Calculated properties

| compound | space group | theory | remark | energy of mixing from Mg2SiO4 and Mg2GeO4 in the Pnma structure [meV/atom] |
|---|---|---|---|---|
| Mg8Si3GeO16 | Pm | PBE0 | doubtful: it includes the strain energy of another functional's geometry | 2.515 |
| Mg8SiGe3O16 | Pm, No. 6 | BLYP+D3(BJ) | doubtful: it includes the strain energy of another functional's geometry | 3.362 |